Computed values

crystal; case; method; remark; avg. reaction energy, zero to current coverage [eV]; coverage-averaged reaction energy, 1.6 nm⁻² → this coverage [eV]
Si(110) with a full top-site H termination (one H per top Si atom) after adsorbing 2.4 HCl per nm²; reaction HCl(g) → HCl(surface, split or whole), 1.25 nm² cell; RPBE//r²SCAN+rVV10; "r2SCAN+rVV10 missed its lab check on metals; a rebuilt layer, which a real surface needn't reach"; -0.39; -0.63